First-principles data

When an ordered monolayer of the thiol C12H23F3S (R-SH → RS* + H*, R = 12,12,12-trifluorododecyl, H* on a surface anion) on clean monoclinic ZrO₂(1̄11) (molecular coverage 2.25 nm⁻², 1 per periodic cell) is calculated with BEEF-vdW on rev-vdW-DF2 geometries (remark: this kind of calculation missed its lab check; such changes were mostly too negative), the vacuum level shift ΔE_vac on coating, excluding band bending is -0.26 eV. We ran r²SCAN+rVV10 on the band of the rock of SiH2 bonded to two O (mixed with the skeletal bend at SiH2 bonded to two O; one mode per cell) at the reacting site after the step O-SiH3* + H2O → O-SiH2(OH)* + H2 (earlier: SiH3(NiPr2) binds at O-H and loses NiPr2 as HNiPr2) on OH-terminated amorphous InGaZnO₄ (6.9 OH nm⁻²) (simulation cell of 1.2 nm²) (remark: not checked against measurements; one small patch, and a learned potential made the glass; the product may have lower forms) and found that its IR band intensity per simulation cell (electric field along the surface normal) is 54 km/mol. When vanadium in place of an titanium atom in amorphous Ti₄₇N₃₃O₂₀ (average over sites) is calculated with RPBE on r²SCAN geometries (remark: not checked against measurements; a learned potential made the glass; sites were chosen for an easy hop of the host's atom), the vacancy binding energy, Eb, with a neighbouring Ti vacancy (positive if attractive) is -0.12 eV, the vacancy exchange barrier with a neighboring Ti vacancy is 1.02 eV and the vacancy-mechanism activation energy referenced to Ti self-diffusion, ΔEm − Eb with Eb positive for attraction is 0.19 eV. We ran PBE0-D3(BJ) on r²SCAN+rVV10 geometries on the reaction Si-O + HBr → Si-Br + H-O of one molecule with one Si-O bond in borophosphosilicate glass with three B and two P to 14 Si (modelled as Si28B6P4O75) (lowest found in a search over such bonds) (remark: barely checked against measurements; the glass is a bond-switching model; probably about 0.2 eV too low, to judge by coupled cluster on molecules; a higher saddle may lie on the way) and found that its saddle-point energy (isolated molecule + pristine glass taken as zero) is 0.69 eV. We ran transition-state theory on HSE06-D3(BJ)//r²SCAN+rVV10 on the etch step (*Ge)2(*GeH)Ge(SH) + H2O(g) → (*Ge)(*GeH)Ge(OH)(SH) + *GeH (H2O breaking the Ge-Ge back bond) on Ge(100)-(2×1) with one SH and one H on each dimer, all SH on the same side of the dimer row (site atom Ge initially bonded to S (2.26 Å) and three Ge (2.45, 2.46, 2.50 Å), 1.28 nm² supercell) (remark: r2SCAN+rVV10 missed its lab check on barriers) and found that its log10 of the rate per vacant site in s⁻¹ for barrier crossing from the gas phase, 1 Torr and 25 °C is -21.9, its log10 of the rate per vacant site in s⁻¹ for barrier crossing from the gas phase, 1 Torr and 250 °C is -11.7, its log10 of the rate per vacant site in s⁻¹ for barrier crossing from the gas phase, 1 Torr and 600 °C is -6.2, its log10 of the surface reaction rate constant in s⁻¹ at 25 °C, from the adsorbed state is -17.8, its log10 of the surface reaction rate constant in s⁻¹ at 250 °C, from the adsorbed state is -5.0 and its log10 of the surface reaction rate constant in s⁻¹ at 600 °C, from the adsorbed state is 1.7. We ran B3LYP-D4/C-PCM on the second transition state in the aqueous cleavage of the Al-O bond of Al(OH)F(H2O)-OAl(OH)2(H2O) (a cluster model of Al2O3) by HCl (3 further explicit waters, etchant at 1 mol/L, its parts already together, a path on which the metal first binds the new group; at this point: Al-O breaks) and found that its abs(ν_imag) is 56 cm⁻¹. When N at the Σ9 (111)/(-1-15)[1-10] asymmetric tilt grain boundary in fcc Cu (interstitial, 3.01 solute atoms/nm²) is calculated with DFT-r2SCAN (remark: a lower structure may exist), the minimum N-Cu internuclear distance is 1.93 Å, the Bader partial charge on the N solute is -1.11 e and the grain boundary expansion relative to the clean boundary, measured along the boundary normal is 0.18 Å. We ran rev-vdW-DF2 on the reaction Si(CH3)2(N(CH3)2)* → Si(CH3)(N(CH3)2)* + CH3* on W(110) (remark: this method missed its lab check) and found that its forward barrier Ea,fwd, referenced to the adsorbed reactant is 0.56 eV. When the recoil ejection of RuCl from the surface of surface obtained by adding 7.9 Cl atoms per nm² to bare Ru(0001) (kick along the outward normal to the group fragment of 1 Ru and 1 Cl as a whole with ligands that it shared with its neighbours, which has 9 Ru-Ru, 2 Ru-Cl and 2 Cl-Ru bonds to the surface and whose Ru lies 2.09 Å below the highest atom, 0.76 nm² cell at 0 K) is calculated with RPBE on r²SCAN geometries (remark: the same calculation in r2SCAN missed its lab check on differences between elements' cohesive energies), the frozen-atom removal energy (to take neutral fragment of 1 Ru and 1 Cl far away with every atom frozen) is 6.79 eV. When gaseous As(OEt) (name: ethoxoarsenic) is calculated with binary-encounter-Bethe (BEB) theory on G0W0 levels//ωB97X-D3(BJ) (remark: not checked against measurements), the total electron-impact ionization cross section at 10 eV is 0.355 Å², the total electron-impact ionization cross section at 12 eV is 0.915 Å², the total electron-impact ionization cross section at 15 eV is 2.15 Å², the total electron-impact ionization cross section at 20 eV is 4.66 Å², the total electron-impact ionization cross section at 30 eV is 8.26 Å² and the total electron-impact ionization cross section at 50 eV is 11.1 Å². When Ta(CH₃)₃Cl₂ + HI → Ta(CH₃)₃ClI + HCl (gas-phase protonolysis) is calculated with ωB97X-D3(BJ), the length of the new tantalum–iodine bond in the first reaction product is 2.67 Å, the MBO of the newly formed Ta–I bond in product 1 is 1.14, the Hirshfeld partial charge on the Ta atom of the first product is 0.65 e, the length of the newly formed H–Cl bond in the second product is 1.28 Å and the Mayer bond order of the new H-Cl bond in the second product is 0.99. When gaseous Co(CO)2(NO)(NMe3)⁺ (doublet, cation of: dicarbonyl(nitrosyl)(trimethylamine)cobalt) is calculated with ωB97X-D3(BJ), the shortest Co–C bond length (central atom to ligand) is 1.936 Å, the longest center-to-ligand Co–C distance is 1.960 Å, the shortest Co–N bond length (central atom to ligand) is 1.809 Å, the longest center-to-ligand Co–N distance is 2.067 Å, the angle C-Co-C is 98 deg and the θ_min(C–Co–N) is 101 deg. We ran DFT-HSE06 on a nitrogen interstitial (Nᵢ) in 2H-AlN (total spin moment of 1 μB in the +2 charge state and 2 μB in the +1 charge state) (remark: such values missed their lab check) and found that its E_rel (q = +2, from the q = +1 geometry) is 0.99 eV, its SHR in charge state +2, from the geometry of charge state +1 is 26, its accepting-mode phonon energy ħΩ for charge state +2, along the +2/+1 configuration coordinate is 32 meV, its E_rel (q = +1, from the q = +2 geometry) is 1.58 eV, its SHR in charge state +1, from the geometry of charge state +2 is 25 and its accepting-mode phonon energy ħΩ for charge state +1, along the +2/+1 configuration coordinate is 59 meV. When an ordered monolayer of the alcohol C18H38O (R-OH → RO* + H*, R = octadecyl, H* on a surface anion) on clean (101̄0) facet of GaN (molecular coverage 2.43 nm⁻², 2 per periodic cell) is calculated with rev-vdW-DF2, the number of gauche torsions along the tails, Ng is 0 per cell, the average number of bonds between adsorbate and surface, Nb is 1 per molecule and the average O–Ga bond length (molecule–surface) is 1.83 Å. We ran DFT-HSE06 on a-In-Ga-Zn-O (In:Ga:Zn = 2:1:1) containing an O_i defect (average over sites) (remark: a learned potential made the glass; not checked against measurements; it may sooner change its charge at most sites; a lower hop is often missed) and found that its lowest single-hop barrier (charge -2, the spare oxide ion moves on) is 0.92 eV and its lowest single-hop barrier (charge 0, the O-O bond passes to another pair of O) is 1.41 eV. We ran r²SCAN on HSE06 geometries on a rhodium substitutional on titanium (Rh_Ti) in rutile TiO₂ (P4₂/mnm, no. 136) (charge +1, spin 1, about Cs symmetry, nucleus: Ti with 6 O at 1.92 to 2.04 Å, 2.99 Å from the atom with the most spin, mean of 2 alike) and found that its Voronoi spin population of the atom is -0.007 electrons.